DFT results

crystal & symmetry & case & method & result \\
\hline
4H-SiC & - & -2.4% [0001] uniaxial strain, lateral dimensions fixed & GGA-PBEsol & mean distance to the nearest neighbour 1.862 Å; shortest distance from C to its first shell of neighbours 1.860 Å; longest distance from C to its first shell of neighbours 1.877 Å \\
SrHf5 & P2/m & - & r²SCAN & calculated band gap 0.0 eV \\
ZrCu$_2$P$_2$ & P$\bar{3}$m1, #164 & uniaxial strain ∥ [0001]: -2.4% & DFT-LDA & density of states within about 0.2 eV of the Fermi level 0.129 states/eV per atom; energy relative to the unstrained cell 5.484 meV/atom; uniaxial stress, positive in tension -4.952 GPa \\
cubic TiS$_2$ & - & - & GFN1-xTB (tight binding) & lowest optical phonon at the zone centre (negative if imaginary) 22.51 cm⁻¹ \\
GaIn$_2$Sb$_2$As & Imm2, #44 & - & GGA-PBEsol & elastic Debye temperature 221.8 K \\
tetragonal BaC$_2$ & - & - & WC & calculated band gap 1.4 eV \\
FeNi & P4/nmm, #129 & initial space group Cmme & PET-OMat-S (machine-learned potential) & formation energy 0.0 eV per atom \\
InS & - & sheet, ε$_{yy}$ = +3.2%, other strain components zero, y in-plane and ⊥ shortest lattice vector & DFT-LDA & ionization potential 6.5 eV \\